First-principles data

Compound; Case; Functional; Remark; Result
adsorbate-free amorphous InGaZnO4; recoil ejection of O from the surface, 0 K, 1.16 nm² cell, one trajectory: O kicked outward along the normal with 8.014 eV, 1 O-Zn and 2 O-Ga bonds to the surface, 0.90 Å below the topmost atom; r²SCAN molecular dynamics; a learned potential made the glass; "atomic-sphere-projected spin magnetic moment of the oxygen at 5.57 fs into the trajectory 0.00 μB; atomic-sphere-projected spin magnetic moment of the oxygen at 11.88 fs into the trajectory 0.00 μB; atomic-sphere-projected spin magnetic moment of the oxygen at 18.79 fs into the trajectory 0.00 μB; atomic-sphere-projected spin magnetic moment of the oxygen at 31.23 fs into the trajectory 1.28 μB; atomic-sphere-projected spin magnetic moment of the oxygen at 47.81 fs into the trajectory 1.44 μB; atomic-sphere-projected spin magnetic moment of the oxygen at 68.81 fs into the trajectory 1.53 μB"
W(110)-(2×1)-O, 0.5 ML O in threefold hollow sites; recoil ejection of O from the surface, outermost O held by 3 O-W bonds to the surface, knocked at 25° to the outward normal with a random open azimuth, 8.207 eV recoil, single trajectory, 1.13 nm² slab cell, 0 K; r²SCAN molecular dynamics; -; "atomic-sphere-projected spin magnetic moment of the oxygen at 6.62 fs into the trajectory 0.00 μB; atomic-sphere-projected spin magnetic moment of the oxygen at 13.71 fs into the trajectory 0.00 μB; atomic-sphere-projected spin magnetic moment of the oxygen at 25.24 fs into the trajectory 1.10 μB; atomic-sphere-projected spin magnetic moment of the oxygen at 40.36 fs into the trajectory 1.30 μB; atomic-sphere-projected spin magnetic moment of the oxygen at 61.8 fs into the trajectory 1.43 μB; atomic-sphere-projected spin magnetic moment of the oxygen at 88.57 fs into the trajectory 1.46 μB"